Calculated properties

formula & space group & case & functional & electron-phonon coupling λ & measured \\
\hline
A15 Mo$_3$Ge & - & - & linear response in r²SCAN & 0.48 & electron–phonon coupling constant 0.46 (A15, by McMillan's formula, disordered sample, residual resistivity about 45 uohm cm, mu*=0.1) \\
Hf5C4O & C2/m & - & linear response in r²SCAN & 0.44 & - \\
Nd$_5$AsSe$_4$ & Immm & spin-orbit: if heavy & linear response in r²SCAN & 0.57 & - \\
Ti8C2N3 & C2/m & - & linear response in r²SCAN & 0.36 & - \\
Nd2Zn2Ga3 & Cmcm & spin-orbit: if heavy & linear response in r²SCAN & 0.58 & - \\
ZrAsSe & P4/nmm & spin-orbit: if heavy & linear response in r²SCAN & 0.54 & - \\
Nb$_5$BaO$_8$ & P4/m & - & linear response in r²SCAN & 0.38 & - \\
Ga$_2$Cu$_2$La & I4/mmm & spin-orbit: if heavy & linear response in r²SCAN & 0.78 & - \\
AlHf$_2$C MAX phase & - & - & linear response in r²SCAN & 0.24 & - \\
In$_3$Zr & I4/mmm & - & linear response in r²SCAN & 0.23 & - \\
CrB-type ZrSi & - & - & linear response in r²SCAN & 0.17 & - \\
Pt5Ge & C2/m & - & linear response in r²SCAN & 0.33 & - \\
ZrNb2C2 & R-3m & spin-orbit: if heavy & linear response in r²SCAN & 0.24 & - \\
ZnLa$_2$Sb$_4$ & P$\bar{4}$m2 & - & linear response in r²SCAN & 0.38 & - \\
InRuSc$_2$ & Fm$\bar{3}$m & spin-orbit: if heavy & linear response in r²SCAN & 0.34 & - \\
TbPdCu4 & F-43m & - & linear response in PBEsol & 0.32 & - \\
MoZrN & P4/nmm & - & linear response in r²SCAN & 0.47 & - \\
GaPr$_3$Ge$_3$ & Imm2 & - & linear response in r²SCAN & 0.42 & - \\
HfSb & Cmcm & - & linear response in r²SCAN & 0.415 & - \\
Zr$_4$C$_3$O & Cmmm & - & linear response in r²SCAN & 0.40 & - \\
Sc$_8$CdS$_4$ & I4/m & - & linear response in r²SCAN & 0.39 & - \\
Ni$_{12}$Y$_2$P$_7$ & P$\bar{6}$ & - & linear response in r²SCAN & 0.38 & - \\
Zr3ON & C2/m & spin-orbit: if heavy & linear response in r²SCAN & 0.66 & - \\
Ti$_2$LiS$_4$ & C2/m & - & linear response in r²SCAN & 0.40 & - \\
NbThC$_2$ & R$\bar{3}$m & - & linear response in r²SCAN & 0.82 & - \\
Y3S4 & Cmmm & - & linear response in r²SCAN & 0.25 & - \\
HfTa3Si2 & Fmm2 & - & linear response in r²SCAN & 0.435 & - \\
CaTiAs2 & R-3m & - & linear response in r²SCAN & 0.23 & - \\
ordered Zr$_{0.25}$Ti$_{0.75}$As & P3m1 & - & linear response in PBEsol & 0.177 & - \\
Dy2Pd2In & P4/mbm & - & linear response in r²SCAN & 0.39 & - \\
Zr$_2$Sc$_2$N$_3$ & C2/m & - & linear response in r²SCAN & 0.32 & - \\
Al$_2$Cu$_{15}$La$_2$ & R$\bar{3}$m & - & linear response in PBEsol & 0.49 & - \\